Calculated properties

anatase TiO2:Zr (1 Zr_Ti per 8 f.u.), (101) film at -2% biaxial strain, space group Cm by r2SCAN+rVV10 (remark: not checked against measurements) => average Ti–ligand bond length 1.937 Å, shortest Ti bond length 1.868 Å, CN_eff(Ti) 5.9, maximum atomic displacement of Ti relative to its ideal position 0.14 Å, average Zr–ligand bond length 2.052 Å, shortest Zr bond length 2.014 Å